Computed values

Task: estimate the r²SCAN+rVV10 result for the band of the rock of CH3 bonded to Si (mixed with the antisymmetric Si-C stretch of CH3 bonded to Si; the 2nd highest in wavenumber of 3 such; 2 modes per cell) at the reacting site before the step O-SiMe3* + WF6 → O-WF5* + SiMe3F (earlier: SiMe3(NMe2) binds at O-H and loses NMe2 as HNMe2) on α-cristobalite SiO2(101) with 4.9 single silanols per nm² (1.6 nm² cell) (remark: such values missed their lab check in r2SCAN+rVV10).
Answer: intensity-weighted harmonic frequency ΣI_iω_i/ΣI_i 763 1/cm and harmonic wavenumber with deuterium substituted for hydrogen 621 1/cm